Computed values

single Zr adatom at a close-packed step on the Ni(100) surface by RPBE (remark: the same calculation in r2SCAN+rVV10 missed its lab check on barriers; the adatom is metastable, as it's lower once it enters or rearranges the surface) => hopping activation energy on the upper side of the step, on the terrace 0.591 eV, E$_{d}$ for hopping along the lower side of the step edge 0.297 eV, E$_{hop}$ for descent over the step (from the upper edge) 1.272 eV, step-edge (Ehrlich–Schwoebel) barrier for interlayer hopping, descent saddle minus terrace saddle 0.874 eV, E$_{a}$ for step descent by exchange (initial state at the upper step edge) 0.467 eV, saddle-point energy for step descent by exchange relative to the terrace-diffusion saddle point 0.069 eV
one adsorbed manganese atom at a step with a triangular microfacet (B type) on the (0001) surface of magnesium by PBEsol (remark: the same calculation in r2SCAN+rVV10 missed its lab check on barriers) => hopping activation energy on the upper side of the step, on the terrace 0.023 eV, E$_{d}$ for hopping along the lower side of the step edge 0.188 eV, E$_{hop}$ for descent over the step (from the upper edge) 0.297 eV, step-edge (Ehrlich–Schwoebel) barrier for interlayer hopping, descent saddle minus terrace saddle 0.274 eV, E$_{a}$ for step descent by exchange (initial state at the upper step edge) 0.023 eV, saddle-point energy for step descent by exchange relative to the terrace-diffusion saddle point 0.000 eV
a single Zn adatom at a B step (with a triangular microfacet) of Cu(111) by r2SCAN+rVV10 (remark: this method missed its lab check on barriers) => hopping activation energy on the upper side of the step, on the terrace 0.050 eV, E$_{d}$ for hopping along the lower side of the step edge 0.308 eV, E$_{hop}$ for descent over the step (from the upper edge) 0.281 eV, step-edge (Ehrlich–Schwoebel) barrier for interlayer hopping, descent saddle minus terrace saddle 0.225 eV, E$_{a}$ for step descent by exchange (initial state at the upper step edge) 0.207 eV, saddle-point energy for step descent by exchange relative to the terrace-diffusion saddle point 0.151 eV
single Bi adatom at a close-packed step on the Rh(100) surface by RPBE (remark: the same calculation in r2SCAN+rVV10 missed its lab check on barriers) => hopping activation energy on the upper side of the step, on the terrace 0.783 eV, E$_{d}$ for hopping along the lower side of the step edge 0.448 eV, E$_{hop}$ for descent over the step (from the upper edge) 1.099 eV, step-edge (Ehrlich–Schwoebel) barrier for interlayer hopping, descent saddle minus terrace saddle 0.372 eV, E$_{a}$ for step descent by exchange (initial state at the upper step edge) 1.378 eV, saddle-point energy for step descent by exchange relative to the terrace-diffusion saddle point 0.651 eV